| Formula | Space group | System | Functional | Remark | Result |
|---|---|---|---|---|---|
| 2H-tungsten disulphide | P6<sub>3</sub>/mmc, #194 | niobium-vacancy pair (Nb<sub>W</sub>–V<sub>S</sub>), 2H polytype, at the measured lattice, charge -1 | DFT (r2SCAN) | such values missed their lab check, which had only other elements | ΔE<sub>B</sub>(W 4f) relative to the perfect crystal (initial state, mean of 2 atoms 2.5 Å from the defect centre) -0.61 eV; ΔE<sub>B</sub>(S 2p) relative to the perfect crystal (initial state, mean of 2 atoms 2.5 Å from the defect centre) -0.72 eV; initial-state S 2p BE shift vs. pristine bulk (one atom, 2.6 Å from defect center) -0.86 eV; ΔE<sub>B</sub>(S 2p) relative to the perfect crystal (initial state, mean of 2 atoms 3.3 Å from the defect centre) -0.42 eV; ΔE<sub>B</sub>(W 4f) relative to the perfect crystal (initial state, mean of 2 atoms 3.4 Å from the defect centre) -0.47 eV; ΔE<sub>B</sub>(S 2p) relative to the perfect crystal (initial state, mean of 2 atoms 3.4 Å from the defect centre) -0.67 eV |
| Ru diffusion along the Cu(111)/β-Si<sub>3</sub>N<sub>4</sub>(0001) coincidence interface | - | matched at 9:1 surface cells, rotated by 0°, Si3N4 strained by -0.3% and -0.3% | DFT (PBEsol) | the same calculation in r2SCAN missed its lab check; an idealized interface | Arrhenius activation energy for diffusion along [-101], including any point-defect formation term 2.65 eV; Arrhenius activation energy for diffusion along [1-21], including any point-defect formation term 2.65 eV |
| theta-aluminum oxide | C2/m, #12 | silicon-hydrogen pair (Si<sub>Al</sub>–H<sub>i</sub>), charge +1, spin 1/2, on the Al site with 4 O at a mean 1.77 Å, about C1 symmetry, nucleus: O with 1 H at 1.41 Å and 3 Al at 1.80 to 1.94 Å, 1.41 Å from the atom with the most spin | r²SCAN on HSE06 geometries | this charge is never the stable one; the sign means little, as η is near 1 | ¹⁷O nuclear quadrupole coupling e²Qq/h 0.96 MHz |
| gas-phase oxidative addition of CH<sub>4</sub> at Rh(C<sub>2</sub>H<sub>4</sub>)(acac) to form RhH(C<sub>2</sub>H<sub>4</sub>)(acac)(CH<sub>3</sub>) | - | acac: acetylacetonate | PBE0-D3(BJ)//ωB97X-D3(BJ) | the same calculation in ωB97M-V missed its lab check on transition metals' reaction enthalpies | enthalpy change of the reaction at 298 K -12.7 kJ/mol |
| (0001) surface of β-Si<sub>3</sub>N<sub>4</sub> covered by 6.0 NH<sub>2</sub> and 6.0 NH per nm² | - | reaction N-SiH2Cl* + NH3 + NH3 → N-SiH2(NH2)* + NH3·HCl (co-reactant's ligand exchange; following N-H* + SiH2Cl2 → N-SiH2Cl* + HCl; the grafted Si is bonded to one NH of the surface), 1.50 nm² cell | rev-vdW-DF2//r²SCAN+rVV10 | r2SCAN+rVV10 missed its lab check on barriers | activation barrier from the adsorbed state 0.39 eV; E<sub>TS</sub> relative to separated reactants -0.20 eV; reverse activation energy from the adsorbed products 0.31 eV |
| Si dangling bond (backed by two N and one O) with an added SH near the Si<sub>2</sub>N<sub>2</sub>O/Si(001) interface | - | 3.4 Å into the amorphous Si2N2O from interface 2 | DFT (r2SCAN) | one site in one model; the site was built around H, so may be tight; a lower structure may be missing; its depth differs with its charge; not checked against measurements | dissociation energy into the defect plus a free SH radical (positive if bound), charge 0 conserved 1.45 eV; SH removal energy to a free SH radical with E<sub>F</sub> at the silicon valence-band maximum 0.10 eV; energy to remove the bound SH as a free radical, with E<sub>F</sub> at mid-gap of Si 0.47 eV; SH binding energy vs. the free radical, positive when bound, E<sub>F</sub> at the Si CBM 0.85 eV |
| amorphous indium gallium zinc oxide with an atomic ratio of In:Ga:Zn = 5:1:6 | - | In atom (bonded to 6 O; 2.67 Å from the defect) at interstitial H (charge +1; as a hydroxyl; nearest metals Zn at 2.4 Å, Ga at 2.5 Å, In at 2.7 Å, In at 2.7 Å and In at 3.0 Å) | LAK on r²SCAN geometries | such values missed their lab check, which had only other elements; a learned potential made the glass; includes a lasting rearrangement of the glass | ¹¹⁵In NMR quadrupolar coupling parameter C_Q 94 MHz |
| amorphous indium gallium zinc oxide with an atomic ratio of In:Ga:Zn = 2:3:1 | - | O atom (neighbours Ga at 1.90 Å (which has 3 O), In at 2.15 Å (6 O), In at 2.20 Å (5 O); 3.25 Å from the defect) at an O vacancy (charge 0; the missing O was bonded to 2 Ga and 1 Zn; nearest metals Ga at 1.6 Å, Ga at 1.7 Å, Zn at 2.7 Å, Ga at 3.4 Å and Zn at 3.5 Å) | r²SCAN ΔSCF | not checked against measurements; a learned potential made the glass | ΔBE(O 1s) relative to the O mean in the defect-free film -0.68 eV |
| amorphous indium zinc oxide with an atomic In:Zn ratio of 1:3 | - | Zn atom (bonded to 4 O; 2.64 Å from the defect) at an O vacancy holding one H (charge -1; as H on metal; the missing O was bonded to 2 In and 1 Zn; nearest metals Zn at 1.9 Å, In at 2.1 Å, In at 2.2 Å, Zn at 2.6 Å and Zn at 2.9 Å) | HSE06 on r²SCAN geometries | such values missed their lab check; a learned potential made the glass; it may ionize in a larger cell; metals trap two of the electrons, and in HSE06 such forms are almost never as stable as charge +1 | nuclear quadrupole coupling constant C_Q of ⁶⁷Zn 18.6 MHz |
| gas-phase reaction AlF<sub>3</sub> + PH<sub>3</sub> → Al(PH<sub>2</sub>)F<sub>2</sub> + HF | - | - | ωB97X-D3(BJ) | - | ΔS‡(298 K, 1 bar) relative to separated reactants on the singlet surface -141.1 J/(mol K); ZPE correction to the singlet barrier height measured from the isolated reactants 1.3 kJ/mol |
| clean GaAs(110) | - | etch step COF2(g) → COF (on 1 As) + F (on 1 Ga) (COF2 breaking its C-F bond), 1.35 nm² cell | HSE06-D3(BJ)//r²SCAN+rVV10 | its k-points omit Γ, so the gap may be too wide | theoretical thin-slab energy gap before the reaction step, taking surface states into account 2.03 eV; highest occupied level of the slab relative to the vacuum level before reaction -5.70 eV; lowest unoccupied level of the slab relative to the vacuum level before reaction -3.67 eV; theoretical energy gap E<sub>g</sub> of the thin slab with its surface states after reaction, before product desorption 2.02 eV |
| amorphous-phase Y<sub>2</sub>O<sub>3</sub> | - | one triplet O2 molecule, at one cell's lowest site, centred 1.03 Å from the nearest atom of the undisturbed glass, closest contact O to Y 2.47 Å | rev-vdW-DF2 on r²SCAN+rVV10 geometries | not checked against measurements; a learned potential made the glass; bonds of the glass change; the search can miss sites where the gas takes an electron or reacts; the gas is partly an ion, which semilocal DFT favours; some of the gas's spin passes to the glass; another electronic state may be lower | solution energy (relative to the free gas, negative if bound) -0.15 eV |
| monoclinic zirconium dioxide | - | nitrogen-strontium pair (N<sub>O</sub>–Sr<sub>Zr</sub>), charge +2, spin 1/2, on the O site with 3 Zr at a mean 2.09 Å, about C1 symmetry, nucleus: Zr with 6 O at 2.07 to 2.20 Å and 1 N at 2.41 Å, 2.41 Å from the atom with the most spin | hybrid DFT (HSE06) | the isotropic part lacks core polarization | ⁹¹Zr dipolar hyperfine term T (A∥ = a<sub>iso</sub> + 2T) 0.70 MHz |
| amorphous gallium zinc oxide with an atomic Ga:Zn ratio of 1:2 | - | O atom (bonded to 2 Ga and 1 Zn; 3.58 Å from the defect) at interstitial H (charge +1; as a hydroxyl; nearest metals Zn at 2.3 Å, Zn at 2.4 Å, Ga at 2.6 Å, Zn at 2.7 Å and Zn at 3.1 Å) | DFT (r2SCAN) | such values missed their lab check; a learned potential made the glass; includes a lasting rearrangement of the glass | NQCC C_Q for ¹⁷O 3.91 MHz; EFG tensor asymmetry 0.37 |
| amorphous In-Ga oxide (In:Ga = 3:1) | - | O atom (bonded to 2 In and 1 Ga; 2.87 Å from the defect) at an O vacancy holding one H (charge +1; as H on metal; the missing O was bonded to 4 In; nearest metals In at 2.2 Å, In at 2.4 Å, In at 2.6 Å, In at 2.7 Å and Ga at 2.9 Å) | LAK on r²SCAN geometries | such values missed their lab check; a learned potential made the glass | NQCC C_Q for ¹⁷O 5.42 MHz |
| Be-substituted wurtzite CaO (8 Be replacing Ca, 16 formula units) | - | one quasi-random cell, stress-free | DFT (LDA) | not checked against measurements; the rock-salt cell is probably only metastable; the rock-salt cell is partly reconstructed; the wurtzite cell is probably only metastable; the wurtzite cell's phonons weren't tested | energy above the rock-salt phase -21.9 meV per formula unit |
| amorphous indium gallium oxide with an atomic In:Ga ratio of 1:2 | - | O atom (bonded to 3 Ga at 1.86 to 1.89 Å), defect-free, quenched sample 4 | r²SCAN with semicore states | such values missed their lab check; a learned potential made the glass | NQCC C_Q for ¹⁷O 7.10 MHz |
| HZO | Pc, #7 | scandium-vacancy pair (Sc<sub>Hf</sub>–V<sub>O</sub>), polar orthorhombic phase, Hf and Zr in alternate (001) planes, charge +2, spin 1/2, on the O site with 2 Hf and 1 Zr at a mean 2.11 Å, about C1 symmetry, nucleus: O with 1 Hf at 2.09 Å and 2 Zr at 2.10 to 2.16 Å, 2.6 Å from the atom with the most spin | hybrid DFT (HSE06) | - | ¹⁷O HFC principal value A<sub>ii</sub> (lowest in magnitude) -0.52 MHz; ¹⁷O HFC principal value A<sub>ii</sub> (second largest in magnitude) -0.75 MHz; ¹⁷O principal hyperfine coupling constant (largest in magnitude) -19.2 MHz; core-polarization contribution to the ¹⁷O isotropic hyperfine coupling constant 4.92 MHz |
| amorphous In2O3 | - | O atom (bonded to 3 In; to 4 In without the defect; 3.11 Å from the defect) at interstitial H (charge -1; as a hydroxyl; nearest metals In at 2.5 Å, In at 2.6 Å, In at 2.8 Å, In at 2.9 Å and In at 3.3 Å) | DFT (r2SCAN) | such values missed their lab check; a learned potential made the glass; it may ionize in a larger cell; metals trap two of the electrons, and in HSE06 such forms are almost never as stable as charge +1 | NQCC C_Q for ¹⁷O 3.25 MHz; EFG tensor asymmetry 0.77 |
| gaseous MoF5 | - | name: molybdenum pentafluoride | G0W0@ωB97X-D3(BJ)//ωB97X-D3(BJ) | not checked against measurements | negative of the energy of occupied level 1 relative to vacuum, counted from the highest, degenerate levels grouped 10.5 eV; negative of the energy of occupied level 2 relative to vacuum, counted from the highest, degenerate levels grouped 15.0 eV; negative of the energy of occupied level 3 relative to vacuum, counted from the highest, degenerate levels grouped 15.2 eV; negative of the energy of occupied level 4 relative to vacuum, counted from the highest, degenerate levels grouped 15.5 eV; negative of the energy of occupied level 5 relative to vacuum, counted from the highest, degenerate levels grouped 16.5 eV; negative of the energy of occupied level 6 relative to vacuum, counted from the highest, degenerate levels grouped 16.8 eV |
| amorphous indium gallium zinc oxide with an atomic ratio of In:Ga:Zn = 1:2:1 | - | Ga atom (bonded to 5 O at 1.86 to 2.08 Å), defect-free, quenched sample 5 | r²SCAN with semicore states | such values missed their lab check; a learned potential made the glass | ⁷¹Ga C_Q -17.0 MHz |
| gaseous RhO3 | - | name: rhodium trioxide | B2GP-PLYP-D3(BJ)//ωB97X-D3(BJ) | this method's mean absolute error is over its lab check's limit; the double hybrid and the other functionals disagree | adiabatic electron affinity E<sub>ea</sub> 4.83 eV |
| amorphous indium gallium zinc oxide with an atomic ratio of In:Ga:Zn = 1:1:4 | - | O atom (bonded to 1 In, 1 Ga and 2 Zn; 2.73 Å from the defect) at an O vacancy (charge +2; the missing O was bonded to 1 In, 1 Ga and 2 Zn; nearest metals Zn at 2.1 Å, Zn at 2.3 Å, Ga at 2.3 Å, In at 2.6 Å and Ga at 2.9 Å) | DFT (r2SCAN) | such values missed their lab check; a learned potential made the glass | NQCC C_Q for ¹⁷O -3.05 MHz; EFG tensor asymmetry 0.43 |
| α-cristobalite SiO2(101) with 4.9 single silanols per nm² | - | band of the free O-H stretch of hydrogen-bonded OH2 bonded to La (one mode per cell) at the reacting site after the step La-O-H* + Hf(NMe2)4 → La-O-Hf(NMe2)3* + HNMe2 (earlier: LaCp3 binds at O-H and loses Cp as CpH, then H2O replaces the grafted group's Cp with OH, releasing CpH (twice)), 1.6 nm² cell | rev-vdW-DF2 | such values missed their lab check in r2SCAN+rVV10; other bonds also changed, which the equation doesn't show; the product may have lower forms | harmonic vibrational frequency 3712 cm^-1 |
| reaction Al(iPr-amd)I* → AlI* + iPr-amd* on Al-terminated NiAl(100) | - | iPr-amd: N,N'-diisopropylacetamidinate | rev-vdW-DF2 | this method puts whole depositions too far uphill | Δ<sub>r</sub>E for separately adsorbed species -0.41 eV |
| the aqueous half-reaction [VOCl2(H2O)3] + e⁻ ⇌ [VCl2(OH)2(H2O)2]⁻ | - | - | r²SCAN-D4/SMD//B3LYP-D4 with 12 explicit outer waters | the method's mean absolute error on like measurements is 0.30 V | standard potential E° vs. SHE -0.11 V |
| Ge(111) surface with each topmost Ge atom bonded to one H atom | - | etch step (*Ge)SiH3 + HF(g) → *GeH + SiH3F(g) (HF breaking the last Si-Ge back bond), 1.25 nm² cell | r²SCAN+rVV10 | - | difference in outward supercell dipole between the transition state and the starting surface (TS minus surface) -0.13 e Å; charge q on the reacting Ge at the TS geometry by Hirshfeld partitioning 0.01 e; charge q on the reacting Si at the TS geometry by Hirshfeld partitioning 0.29 e; charge q on the reacting F at the TS geometry by Hirshfeld partitioning -0.17 e; charge q on the reacting H at the TS geometry by Hirshfeld partitioning 0.04 e; shift in the out-of-plane dipole per cell relative to the pre-step surface (positive toward vacuum, after reaction and loss of any volatile product) -0.01 e Å |
| w-aluminum nitride | - | rhenium substitutional on aluminum, net spin 1 μB at charge -1 and 0 μB at charge -2, in a metastable form at charge -1 | DD-r²SCAN | a lower electronic state was found; such values missed their lab check | free-to-bound emission linewidth at 0 K (hole capture in charge state -2) 0.47 eV |
| F-43m AlSb with [Cd_Al] = 1.1×10²¹ cm⁻³ (6.25% of Al sites) | - | periodic array of neutral dopants, at the undoped r2SCAN+rVV10 lattice, no spin-orbit coupling | TASK on r²SCAN geometries | not checked against measurements | ΔE on doping of the lowest split VBM level -0.695 eV; weight of the lowest split VBM level in the spectral function 9 %; ΔE on doping of the 2nd-lowest split VBM level 0.184 eV; spectral weight (SW) of the second lowest of the levels split from the top of the valence band 89 % |
| Al<sub>8</sub>SbAs<sub>7</sub> | F-43m, #216 | sulfur substitutional on antimony, an ordered alloy, with the pure elements as reservoirs | r²SCAN with HSE06 band edges | not checked against measurements | formation energy with the Fermi level at midgap -1.73 eV; ground-state defect charge for E<sub>F</sub> − E<sub>V</sub> = E<sub>g</sub>/2 1 e |
| PtAl | P2<sub>1</sub>3, #198 | free-standing (100) nanofilm (thickness 0.73 nm), 6 atomic layers, both faces Al/Pt-terminated and cut 0.92 Å above the next Al/Pt layer, with 4.2 H atoms/nm² adsorbed in an ordered layer on the top face, 300 K, current along the less conductive in-plane <100> axis | PBEsol on rescaled r²SCAN geometries | not checked against measurements | ballistic conductance per unit width at E − E<sub>F</sub> = -0.2 eV 3.25 G₀/nm; ballistic conductance per unit width at E − E<sub>F</sub> = -0.1 eV 2.93 G₀/nm; ballistic conductance per unit width at E − E<sub>F</sub> = +0.1 eV 4.24 G₀/nm; ballistic conductance per unit width at E − E<sub>F</sub> = +0.2 eV 4.61 G₀/nm |
| O vacancy close to the o-Hf<sub>0.5</sub>Zr<sub>0.5</sub>O<sub>2</sub>(100)/a-Al<sub>2</sub>O<sub>3</sub> heterointerface | - | 2.1 Å into the orthorhombic Hf0.5Zr0.5O2 from interface 1, at a site bonded to 2 Hf + 1 Zr | HISS | one site in one model; the same calculation in HSE06 missed its lab check | U_eff = E(q+1) + E(q−1) − 2E(q) at q = +1 0.40 eV; U_eff = E(q+1) + E(q−1) − 2E(q) at q = 0 1.16 eV; U_eff = E(q+1) + E(q−1) − 2E(q) at q = -1 -0.32 eV |